We ran PBEsol on trigonal Ca₂NH [No. 164] (-2% [0001] uniaxial strain) (remark: without LO-TO splitting) and found that its highest-frequency Γ mode without LO–TO splitting is 793 cm-1.